Simulation summary

At the r²SCAN level, monoclinic Al3Ga5N7P (No. 8) shows a lattice constant a of 11.97 Å, a lattice constant b of 3.233 Å and a lattice constant c of 11.20 Å. According to r²SCAN, YH2Cl (P6/mmm) has a lattice constant a of 3.835 Å and a lattice constant c of 5.263 Å. At the r²SCAN level, trigonal Al3Co4Ti2 (No. 164) shows a lattice constant a of 4.156 Å and a lattice constant c of 7.695 Å. According to HSE06, triclinic BrCuI3In (No. 1) has a lattice constant a of 6.466 Å, a lattice constant b of 6.647 Å and a lattice constant c of 7.342 Å.